ScMn2Ga2 (I4/mmm, tetragonal) was studied in DFT (r2SCAN), where its calculated electronic band gap equals 0.00 eV.

Al4O5 (P21/c, monoclinic) was studied in DFT (r2SCAN), where its cell volume per atom equals 9.8 Å³ per atom.

Cs2CoO3 (Cmcm, orthorhombic) was studied in hybrid DFT (HSE06), where its largest site-resolved magnetic moment equals 2.96 μ_B, its spontaneous magnetization equals 0.00 T and its magnetic energy difference ΔE = E_other − EFM (lowest-energy other order) equals -234 meV per magnetic atom.

ZrFe2Cu (P-4m2, tetragonal) was studied in DFT (r2SCAN) (remark: the magnetic order is undecided), where its magnetic moment per atom equals 0.97 μB/atom.

Cu15O12(AsO4)2 (P-1, triclinic) was studied in DFT (r2SCAN), where its magnetic moment per atom equals 0.00 μB/atom.

Within r²SCAN+U, Al2VO4 (R-3m) is found to have a calculated electronic band gap of 0.00 eV.

Within DFT (r2SCAN), Fe3CoGe4 (R3, rhombohedral) is found to have a formation energy of 0.08 eV/atom.

Ag4Se (P21/m, monoclinic) was studied in r²SCAN+rVV10, where its formation energy equals -0.06 eV/atom.

Within hybrid DFT (HSE06), MgAl2SiN4 (Pmn21, orthorhombic) is found to have a magnetic moment per atom of 0.00 μB/atom.

NaBaB11C (Imm2, orthorhombic) was studied in hybrid DFT (HSE06), where its calculated minimum vertical gap between the valence and conduction bands equals 1.07 eV.

Within DFT (r2SCAN), the (110) surface of MgPt7 (Fm-3m) is found to have a specific surface energy of 1.90 J/m^2.

RhVS4 (P4122, tetragonal) was studied in r²SCAN+rVV10 (remark: the magnetic order is undecided), where its magnetic moment per atom equals 0.00 μB/atom.

Within DFT (r2SCAN), alumotantite (AlTaO4) is found to have a shear modulus of 143.1 GPa and a Young's modulus of 363 GPa.

WNi3P5 (Pm, monoclinic) was studied in r²SCAN+rVV10, where its magnetic moment per atom equals 0.00 μB/atom.

Within r²SCAN+rVV10, Pd2O(SO4) (P222) is found to have a magnetic moment per atom of 0.00 μB/atom.

A (111)-oriented surface of PbBr2 (Fm-3m, cubic) was studied in DFT (r2SCAN), where its specific surface energy equals 0.15 J/m^2.